Simulation summary

Calculations on Ag3Hg2Zr3 (No. 25) with PET-OMat-S (machine-learned potential) yield a heat of formation of 0.02 eV/atom.